Simulation summary

Within HSE06 hybrid DFT, the nitrogen-on-oxygen substitutional defect in amorphous indium-gallium-zinc oxide (In:Ga:Zn molar ratio of 4:1:1) (averaged over 4 sites with 3 In around the substituted O) (remark: a learned potential made the glass; not checked against measurements, and a related check on crystals missed; a single hole may be bound too weakly) is found to have an effective electron–electron correlation energy U of 0.29 eV. H interstitial near the interface between Al₂O₃ and In-terminated InP(001) (4.4 Å into the amorphous Al2O3 from interface 1, the upper cation-terminated (001) face of InP against Al2O3, bonded to 1 O at charge +1, bonded to 2 Al at charge -1) was studied in HISS (remark: one site in one model; its depth differs with its charge; the same calculation in HSE06 missed its lab check), where its effective correlation energy U (negative for negative-U behavior), charge state 0 equals -3.78 eV. Within TASK, an O-vacancy defect near the HfO₂(100) (orthorhombic)/Al₂O₃ (amorphous) interface (interface 2, 4.6 Å deep in orthorhombic HfO₂, Hf coordination 3) (remark: one site in one model; the same calculation in HSE06 missed its lab check) is found to have an effective correlation energy U (negative for negative-U behavior), charge state +1 of 0.56 eV, an effective correlation energy U (negative for negative-U behavior), charge state 0 of 1.33 eV and an effective correlation energy U (negative for negative-U behavior), charge state -1 of -0.32 eV. a single Si vacancy in the near-interface region of HfSiO₄ on (001)-oriented Si (in Si, d = 1.8 Å from interface 1 (top Si(001) face/HfSiO₄), site CN = 4 (Si)) was studied in TASK (remark: one site in one model; a nearby site is lower; a lower state of another sort isn't counted; the defect moves or rebonds away from this site; includes a wider rearrangement of the stack; its rebonding leaves an atom further out short of a bond; not converged with the cell's size; the same calculation in HSE06 missed its lab check), where its effective correlation energy U (negative for negative-U behavior), charge state 0 equals -0.50 eV and its effective correlation energy U (negative for negative-U behavior), charge state -1 equals 0.71 eV. Within HSE06 hybrid DFT, V_Ge near the interface of SiO₂ on a strain-relaxed Si₀.₂₅Ge₀.₇₅(001) substrate (4.7 Å deep in Si₀.₂₅Ge₀.₇₅ from interface 2, site coordinated by 3 Ge and 1 Si) (remark: one site in one model; includes a wider rearrangement of the stack; not converged with the cell's size; a broken-symmetry spin state; this method missed its lab check) is found to have an effective correlation energy U (negative for negative-U behavior), charge state -1 of 0.39 eV, an effective correlation energy U (negative for negative-U behavior), charge state -2 of 0.28 eV and an effective correlation energy U (negative for negative-U behavior), charge state -3 of 0.30 eV. an interstitial H atom close to the interface of amorphous HfO₂ with single-layer WS₂ (0.4 Å deep on the ML WS₂ side of interface 2, +1 charge state bonded to 1 O, -1 charge state bonded to 1 Hf) was studied in r²SCAN+rVV10 (remark: one site in one model; the same calculation in HSE06 missed its lab check), where its effective correlation energy U (negative for negative-U behavior), charge state 0 equals -2.91 eV. interstitial O near the interface of HfO2 on GaN(0001) (5.4 Å into the GaN from interface 2, the N face, (000-1), of GaN against HfO2, bonded to 4 Ga at charge +2, bonded to 2 Ga + 1 N at charge 0) was studied in HSE06 hybrid DFT (remark: one site in one model; includes a wider rearrangement of the stack; the defect moves or rebonds away from this site; this method missed its lab check), where its effective correlation energy U (negative for negative-U behavior), charge state +1 equals -0.20 eV. Zn_Hf defect near the interface between amorphous HfO₂ and the amorphous In₃GaZn₂O₈ beneath it (distance to interface 1 = 0.1 Å, in a-In₃GaZn₂O₈, O coordination number 6) was studied in HSE06 hybrid DFT (remark: one site in one model; involves a charge at which the stack's own anions bond to each other; this method missed its lab check), where its effective correlation energy U (negative for negative-U behavior), charge state -1 equals -0.78 eV.